Calculated properties

formula	symmetry	case	functional	remark	A_iso(²⁹Si) [MHz]	²⁹Si anisotropic hyperfine parameter b (with A∥ = a + 2b) [MHz]
4H-SiC	-	Sc-B pair (Sc_Si–B_C), 4H polytype, charge -1, spin 1/2, on the hexagonal site of C and the quasi-cubic site of Si, about Cs symmetry, nucleus: Si with 3 C at 1.88 to 1.89 Å and 1 B at 1.91 Å, 1.91 Å from the atom with the most spin	PBEsol on HSE06 geometries	the isotropic part lacks core polarization	21.3	-2.06
zinc-blende SiGe	F-43m	Ag on Si's site, an ordered alloy, charge -1, spin 1, about C3v symmetry, nucleus: Si with 4 Ge at 2.39 to 2.41 Å, 3.9 Å from the atom with the most spin, mean of 6 alike	HSE06	the ground state is unsure; the isotropic part lacks core polarization	-5.83	-2.01
beta-Si3N4	-	Si-site Tc (Tc_Si), charge -2, spin 1/2, about C1 symmetry, nucleus: Si with 4 N at 1.65 to 1.77 Å, 3.06 Å from the atom with the most spin	r²SCAN on HSE06 geometries	the isotropic part lacks core polarization	-44.7	-1.78
diamond cubic Si	-	Li-Zn pair (Li_i–Zn_Si), charge 0, spin 1/2, about C1 symmetry, nucleus: Si with 4 Si at 2.36 to 2.37 Å, 5.91 Å from the atom with the most spin	PBEsol on HSE06 geometries	probably depends on the cell's size; the isotropic part lacks core polarization	-5.29	-3.57
zircon-type ZrSiO4	-	vacancy-vacancy pair (V_Si–V_O), charge -3, spin 1/2, about Cs symmetry, nucleus: Si with 4 O at 1.63 to 1.64 Å, 2.93 Å from the atom with the most spin	r²SCAN on HSE06 geometries	the isotropic part lacks core polarization	-39.2	-0.60
hafnon (HfSiO4)	-	Ti-P pair (Ti_Hf–P_Si), charge -3, spin 1, about C1 symmetry, nucleus: Si with 4 O at 1.65 to 1.74 Å and 1 P at 2.33 Å, 3.53 Å from the atom with the most spin	PBEsol on HSE06 geometries	the isotropic part lacks core polarization	-7.68	-0.27
sinoite (Si2N2O)	-	O-B pair (O_N–B_Si), charge +1, spin 1/2, about C1 symmetry, nucleus: Si with 1 O at 1.60 Å and 3 N at 1.69 to 1.82 Å, 1.82 Å from the atom with the most spin	DD-PBE0 on HSE06 geometries	the isotropic part lacks core polarization	25.7	0.33
α-quartz SiO2	P3221, trigonal	Hf-F pair (Hf_Si–F_O), charge 0, spin 1/2, about C1 symmetry, nucleus: Si with 3 O at 1.61 to 1.62 Å, with the most spin	HSE06	this charge is never the stable one; the isotropic part lacks core polarization	-732	-42.2